Computed values

According to r2SCAN, a (100)-oriented cubic NiPt7 surface [P-43m, cubic] (remark: on (100), next to Pt) has a barrier to splitting gaseous H2O in r2SCAN of 0.30 eV, a barrier to splitting adsorbed H2O in r2SCAN of 0.73 eV, a transition-state energy for splitting H2O in r2SCAN of 0.3 eV and an energy of H2O's fragments side by side in r2SCAN of -0.52 eV.
According to r2SCAN, a (0001)-oriented trigonal Hf15Pb6C10 surface [P-3m1, trigonal] (remark: on (0001), next to Pb) has a barrier to splitting gaseous H2O in r2SCAN of 1.75 eV, a barrier to splitting adsorbed H2O in r2SCAN of 1.85 eV, a transition-state energy for splitting H2O in r2SCAN of 1.75 eV and an energy of H2O's fragments side by side in r2SCAN of 1.41 eV.